DFT results

Cl solute atom in the Σ7 (321)/[-111] symmetric tilt GB in face-centred cubic Ir, solute coverage of one atom per 0.83 nm² by RPBE (remark: the same calculation in r2SCAN missed its lab check) -> min E_seg vs. substitutional solute in bulk Ir (E_seg < 0: segregation favored) -2.05 eV
F at the coincidence interface of Ir(111) with N-terminated TiN(111), substituting for Ir 1.2 Å from the interface plane, one solute atom per 1.02 nm², matched at 16:13 surface cells, rotated by 13.9°, TiN strained by 0.8% and 0.8% by r2SCAN (remark: not checked against measurements; an idealized interface, with no sites tried inside the TiN; the solute relaxes over 1 Å off that site) -> segregation energy from substitutional solution in bulk iridium (negative when the solute is bound) -3.37 eV
Cl at the coincidence interface of Ir(111) with Si-terminated 3C-SiC(111), one solute atom per 0.77 nm², matched at 4:3 surface cells, rotated by 30°, SiC strained by 1.9% and 1.9% by PBEsol (remark: not checked against measurements; an idealized interface, with no sites tried inside the SiC) -> min E_seg vs. substitutional solute in bulk Ir (E_seg < 0: segregation favored) -1.74 eV